First-principles data

r2SCAN+rVV10 gives Bi2 Mg1 Te4 [R-3m] a density of 6.94 g/cm³, an energy above competing phases of 11 meV/atom and a cohesive energy of 2.89 eV/atom.
r2SCAN+rVV10 predicts that As2 Au1 K5 [P6_3/mmc] has a density of 3.36 g/cm³, an energy above competing phases of -15 meV/atom and a cohesive energy of 2.37 eV/atom.
r²SCAN gives C4 Gd1 La1 [Cmmm] a density of 6.00 g/cm³, an energy above competing phases of 51 meV/atom, a cohesive energy of 6.68 eV/atom and a states at Fermi level of 0.32 per eV per atom.
r2SCAN+rVV10 gives Mg2Sn2As3P [C2] a density of 4.21 g/cm³, an energy above competing phases of 2 meV/atom and a cohesive energy of 3.31 eV/atom.
r²SCAN predicts that Ba2 O3 Zn1 [C2/c] has a density of 6.17 g/cm³, an energy above competing phases of -28 meV/atom and a cohesive energy of 4.80 eV/atom.
r²SCAN predicts that silicon dioxide (SiO2) [Ibam] has a density of 2.57 g/cm³, an energy above competing phases of -386 meV/atom and a cohesive energy of 6.47 eV/atom. Measurements on SiO2 (hexagonal quartz-like) find a density of 2.65 g/cm³. Measurements on SiO2 (phase not stated) find a cohesive energy of 6.4428 eV per atom (enthalpy of atomisation at 298 K).
r²SCAN gives Mg2ScCr3S8 [R-3m] a density of 3.07 g/cm³, an energy above competing phases of 21 meV/atom and a cohesive energy of 4.39 eV/atom.
r2SCAN+rVV10 predicts that Nb1 Se5 [P-1] (no spin) has a density of 5.28 g/cm³ and a cohesive energy of 3.86 eV/atom.
PBE0 predicts that F48 K8 Li8 Mn1 Pb7 [P312] has a density of 3.89 g/cm³ and an energy above competing phases of 2 meV/atom.
r2SCAN+rVV10 predicts that B3 Nb2 [Cmcm] has a density of 7.22 g/cm³, an energy above competing phases of -7 meV/atom, a cohesive energy of 7.33 eV/atom and a states at Fermi level of 0.26 per eV per atom.
r²SCAN gives chalcopyrite CuBSe2 a density of 5.71 g/cm³, an energy above competing phases of 42 meV/atom and a cohesive energy of 3.97 eV/atom.
r²SCAN gives ordered Hf2.5Zr0.5Os2 [P4/mmm] a density of 15.98 g/cm³, an energy above competing phases of 20 meV/atom, a cohesive energy of 7.60 eV/atom and a states at Fermi level of 0.41 per eV per atom.